We ran LAK on r²SCAN geometries on an O atom (bonded to 3 Ga; 1.69 Å from the defect) at interstitial H (charge +1; as a hydroxyl; nearest metals Ga at 2.4 Å, Ga at 2.5 Å, Ga at 2.6 Å, Ga at 2.7 Å and Ga at 3.2 Å) in amorphous Ga2O3 (remark: such values missed their lab check; a learned potential made the glass) and found that its ¹⁷O quadrupole coupling C_Q (eQV_zz/h) is 4.50 MHz.
We ran HSE06 on r²SCAN geometries on an O atom (bonded to 2 In, 1 Ga and 1 Zn; 3.12 Å from the defect) at an O vacancy (charge 0; the missing O was bonded to 1 In, 1 Ga and 1 Zn; nearest metals Ga at 1.7 Å, Zn at 1.8 Å, In at 2.4 Å, Zn at 3.2 Å and In at 3.4 Å) in a-InGaZnO₄ (remark: such values missed their lab check; a learned potential made the glass) and found that its ¹⁷O quadrupole coupling C_Q (eQV_zz/h) is -2.76 MHz.
We ran HSE06 on r²SCAN geometries on an O atom (bonded to 3 In and 1 Ga; 3.45 Å from the defect) at an O vacancy (charge 0; the missing O was bonded to 1 In, 1 Ga and 2 Zn; nearest metals Zn at 1.5 Å, Ga at 1.7 Å, In at 1.9 Å, Zn at 2.6 Å and Zn at 3.6 Å) in amorphous phase of In-Ga-Zn-O with 2:1:2 cation stoichiometry (remark: such values missed their lab check; a learned potential made the glass) and found that its ¹⁷O quadrupole coupling C_Q (eQV_zz/h) is 2.42 MHz.
We ran r²SCAN on an O atom (bonded to 3 In; 3.23 Å from the defect) at an O vacancy (charge 0; the missing O was bonded to 4 In; nearest metals In at 1.6 Å, In at 1.8 Å, In at 2.4 Å, In at 2.5 Å and In at 3.7 Å) in amorphous In2O3 (remark: such values missed their lab check; a learned potential made the glass) and found that its ¹⁷O quadrupole coupling C_Q (eQV_zz/h) is 5.44 MHz and its EFG asymmetry parameter η is 0.64.
We ran r²SCAN with semicore states on an O atom (bonded to 3 In and 1 Ga at 1.85 to 2.46 Å) in amorphous phase of In-Ga-Zn-O with 3:2:1 cation stoichiometry (pristine structure from quench run 1) (remark: such values missed their lab check; a learned potential made the glass) and found that its ¹⁷O quadrupole coupling C_Q (eQV_zz/h) is 3.20 MHz.
When an O atom (bonded to 2 In and 2 Zn; 2.72 Å from the defect) at interstitial H (charge -1; as H on metal; nearest metals Zn at 1.7 Å, Zn at 1.7 Å, In at 2.6 Å, Zn at 2.8 Å and Zn at 3.0 Å) in amorphous InZnO_x (In/Zn = 1/3) is calculated with HSE06 on r²SCAN geometries (remark: such values missed their lab check; a learned potential made the glass; usually not the lowest form at this charge; includes a lasting rearrangement of the glass), the ¹⁷O quadrupole coupling C_Q (eQV_zz/h) is 3.31 MHz.
When an O atom (bonded to 1 Ga and 3 Zn; 3.37 Å from the defect) at interstitial H (charge +1; as a hydroxyl; nearest metals Zn at 2.3 Å, Zn at 2.4 Å, Zn at 2.5 Å, Zn at 2.7 Å and Zn at 2.7 Å) in amorphous GaZnO_x (Ga/Zn = 1/5) is calculated with r²SCAN (remark: such values missed their lab check; a learned potential made the glass; includes a lasting rearrangement of the glass), the ¹⁷O quadrupole coupling C_Q (eQV_zz/h) is -3.15 MHz and the EFG asymmetry parameter η is 0.68.
We ran r²SCAN on an O atom (bonded to 1 In and 3 Zn; 3.37 Å from the defect) at interstitial H (charge +1; as a hydroxyl; nearest metals Ga at 2.5 Å, Zn at 2.6 Å, Zn at 2.6 Å, Ga at 2.7 Å and In at 2.7 Å) in amorphous phase of In-Ga-Zn-O with 1:1:2 cation stoichiometry (remark: such values missed their lab check; a learned potential made the glass) and found that its ¹⁷O quadrupole coupling C_Q (eQV_zz/h) is 2.71 MHz and its EFG asymmetry parameter η is 0.85.
When an O atom (bonded to 3 In and 1 Zn; to 4 In without the defect; 3.13 Å from the defect) at an O vacancy holding one H (charge +1; as H on metal; the missing O was bonded to 4 In; nearest metals In at 2.0 Å, In at 2.2 Å, In at 2.8 Å, In at 3.0 Å and In at 3.6 Å) in amorphous In-Zn oxide (In:Zn = 5:1) is calculated with HSE06 on r²SCAN geometries (remark: such values missed their lab check; a learned potential made the glass; the sign means little, as η is near 1), the ¹⁷O quadrupole coupling C_Q (eQV_zz/h) is 3.98 MHz.
When an O atom (bonded to 1 In, 1 Ga and 1 Zn; 2.59 Å from the defect) at interstitial H (charge -1; as H on metal; nearest metals Ga at 1.8 Å, In at 2.0 Å, Ga at 2.8 Å, Ga at 3.0 Å and Ga at 3.2 Å) in amorphous phase of In-Ga-Zn-O with 2:3:1 cation stoichiometry is calculated with LAK on r²SCAN geometries (remark: such values missed their lab check; a learned potential made the glass; usually not the lowest form at this charge), the ¹⁷O quadrupole coupling C_Q (eQV_zz/h) is 4.39 MHz.
We ran LAK on r²SCAN geometries on an O atom (bonded to 3 In; 2.73 Å from the defect) at an O vacancy holding two H (charge +2; as one H on metal and a hydroxyl; the missing O was bonded to 3 In; nearest metals In at 1.8 Å, In at 2.2 Å, In at 2.3 Å, In at 3.7 Å and In at 3.7 Å) in amorphous InGaO_x (In/Ga = 3/1) (remark: such values missed their lab check; a learned potential made the glass) and found that its ¹⁷O quadrupole coupling C_Q (eQV_zz/h) is 5.66 MHz.
We ran LAK on r²SCAN geometries on an O atom (bonded to 2 In, 1 Ga and 1 Zn; 2.93 Å from the defect) at an O vacancy (charge +2; the missing O was bonded to 2 In, 1 Ga and 1 Zn; nearest metals In at 2.1 Å, Zn at 2.4 Å, Ga at 2.4 Å, In at 2.7 Å and In at 3.5 Å) in amorphous phase of In-Ga-Zn-O with 2:1:1 cation stoichiometry (remark: such values missed their lab check; a learned potential made the glass; the structure isn't a minimum in HSE06) and found that its ¹⁷O quadrupole coupling C_Q (eQV_zz/h) is -1.09 MHz.